Calculations on HfZr3O8 (Amm2) (+1.8% shear strain between [001] and [010]) with PBEsol yield a ΔE vs. the undeformed cell of 0.364 meV/atom and a τ of 0.597 GPa.
Calculations on BaO₆PbSn₂ (Amm2) (-3% biaxial strain in the (100) plane) with r2SCAN yield a ΔE vs. the undeformed cell of 27.96 meV/atom and a mean in-plane normal stress in the tension-positive convention of -11.06 GPa.
With PET-MAD-S 1.6 (machine-learned potential), we obtain for Ba₃O₉Ti₂Zr (Cmm2) (+0.8% biaxial strain in the (100) plane) a ΔE vs. the undeformed cell of 1.405 meV/atom and a mean in-plane normal stress in the tension-positive convention of 2.056 GPa.
With r2SCAN, we obtain for AlIn₇N₈ (Pm) (+1% biaxial strain in the (001) plane, other dimensions held) a ΔE vs. the undeformed cell of 2.802 meV/atom and a mean in-plane normal stress in the tension-positive convention of 3.290 GPa.
With PET-OMat-S (machine-learned potential), we obtain for CSi₁₁ (Cm) (+1.5% shear strain between [010] and [001]) a ΔE vs. the undeformed cell of 0.724 meV/atom and a τ of 0.815 GPa.
Calculations on As₄Mn₄NaSc (C2/m) (+1% biaxial strain in the (010) plane) with MACE-MPA-0 (machine-learned potential) yield a ΔE vs. the undeformed cell of 0.910 meV/atom and a mean in-plane normal stress in the tension-positive convention of 0.854 GPa.
With PBEsol, we obtain for BaHfO₆SnSr (P4₂/mmc) (-4.5% biaxial strain in the (001) plane) a ΔE vs. the undeformed cell of 77.05 meV/atom and a mean in-plane normal stress in the tension-positive convention of -21.51 GPa.
With PBEsol, we obtain for a sheet of SnSb2S2Te2 (-1% biaxial strain in its plane) a ΔE vs. the undeformed cell of 1.492 meV/atom and an avg. in-plane σ2D (tension > 0) of -1.119 N/m.
With MACE-MPA-0+D3(BJ) (machine-learned potential), we obtain for Li2O (Fm-3m) (-0.8% biaxial strain in the (111) plane) a ΔE vs. the undeformed cell of 0.577 meV/atom and a mean in-plane normal stress in the tension-positive convention of -1.494 GPa.
Calculations on GeP₂Pb (P3m1) (-1.2% biaxial strain in the (0001) plane) with r2SCAN+D3(BJ) yield a ΔE vs. the undeformed cell of 3.433 meV/atom and a mean in-plane normal stress in the tension-positive convention of -1.608 GPa.
Calculations on GeSi (Pmma) (-2% biaxial strain in the (100) plane) with PET-OMAD-S (machine-learned potential) yield a ΔE vs. the undeformed cell of 8.743 meV/atom and a mean in-plane normal stress in the tension-positive convention of -3.269 GPa.
Calculations on HfZrO4 (P-4m2) (-0.8% biaxial strain in the (110) plane) with PBE yield a ΔE vs. the undeformed cell of 1.943 meV/atom and a mean in-plane normal stress in the tension-positive convention of -3.187 GPa.
Calculations on rhombohedral potassium hexafluoroarsenate(V) (-1.5% uniaxial strain along [11-20]) with PET-MAD-S 1.6 (machine-learned potential) yield a ΔE vs. the undeformed cell of 0.316 meV/atom and a σ (uniaxial, tension positive) of -0.529 GPa.
With PBEsol, we obtain for SSe₂Sn₆Te₃ (C2/m) (+2% biaxial strain in the (001) plane, other dimensions held) a ΔE vs. the undeformed cell of 7.863 meV/atom and a mean in-plane normal stress in the tension-positive convention of 2.179 GPa.
With PBE, we obtain for MoO₉W₂ (Cmmm) (+3.38% shear strain between [010] and [100]) a ΔE vs. the undeformed cell of 7.486 meV/atom and a τ of 4.617 GPa.
With PET-OMat-S (machine-learned potential), we obtain for Hf₄N₃ (I4/mmm) (+1.5% uniaxial strain along [001], other dimensions held) a ΔE vs. the undeformed cell of 3.567 meV/atom and a σ (uniaxial, tension positive) of 5.652 GPa.
With MACE-MPA-0 (machine-learned potential), we obtain for Si₇Sn (P3m1) (+3.6% uniaxial strain along [0001], other dimensions held) a ΔE vs. the undeformed cell of 14.36 meV/atom and a σ (uniaxial, tension positive) of 5.523 GPa.
Calculations on C₂KLaO₆ (Cm) (+1.5% biaxial strain in the (001) plane) with PBEsol yield a ΔE vs. the undeformed cell of 1.244 meV/atom and a mean in-plane normal stress in the tension-positive convention of 1.224 GPa.
Calculations on Mg₅O₈Zn₃ (R3m) (-0.75% biaxial strain in the (0001) plane) with PBEsol yield a ΔE vs. the undeformed cell of 1.225 meV/atom and a mean in-plane normal stress in the tension-positive convention of -2.805 GPa.
Calculations on NbO₈TiV₂ (Pm) (-1.5% uniaxial strain along [001]) with PET-OMat-S (machine-learned potential) (remark: doubtful: it relaxed to a cell whose proportions differ from the given one's by over 8%) yield a ΔE vs. the undeformed cell of 0.380 meV/atom and a σ (uniaxial, tension positive) of -0.453 GPa.
With PET-OMat-S (machine-learned potential), we obtain for Hf3ZrO8 (Pmm2) (-1.6% biaxial strain in the (001) plane) a ΔE vs. the undeformed cell of 10.32 meV/atom and a mean in-plane normal stress in the tension-positive convention of -9.331 GPa.
With PBE, we obtain for TaNbO5 (P21/m) (+2.4% uniaxial strain along [010]) a ΔE vs. the undeformed cell of 14.30 meV/atom and a σ (uniaxial, tension positive) of 13.85 GPa.
With MACE-MPA-0 (machine-learned potential), we obtain for AsGaInN (R3m) (+1.5% shear strain between [0001] and [1-100]) a ΔE vs. the undeformed cell of 0.299 meV/atom and a τ of 0.327 GPa.
With PET-OMAD-S (machine-learned potential), we obtain for YGaAlN3 (P21) (+1.6% uniaxial strain along [010]) a ΔE vs. the undeformed cell of 1.886 meV/atom and a σ (uniaxial, tension positive) of 2.937 GPa.